DFT results

| Formula | System | Theory | Remark | Result |
|---|---|---|---|---|
| H loss from hfac* to give CF<sub>3</sub>C(O)CC(CF<sub>3</sub>)O* and H* on the (0001) surface of ruthenium | hfac: hexafluoroacetylacetonate | RPBE//rev-vdW-DF2 | not checked against measurements | reaction energy with each species adsorbed separately -0.13 eV |
| reaction H<sub>2</sub>O* + Cl* → HCl* + OH* on the Mo(321) surface | - | optB88-vdW//rev-vdW-DF2 | not checked against measurements | reaction energy with each species adsorbed separately 1.05 eV |
| amorphous SiO2 with 4.1 OH per nm² | reaction O-H* + O-SiHCl2* → (O)2SiHCl* + HCl (later ligand exchange; following O-H* + SiHCl3 → O-SiHCl2* + HCl; the grafted Si is bonded to one O of the surface), 1.45 nm² cell | ωB97M-V//r2SCAN+rVV10 with a CCSD(T) cluster correction | not checked against measurements; one patch of a glass that a learned potential made | reaction energy to the separated products 0.21 eV; energy change of reaction up to the adsorbed products -0.11 eV; energy required to desorb the gaseous product 0.32 eV |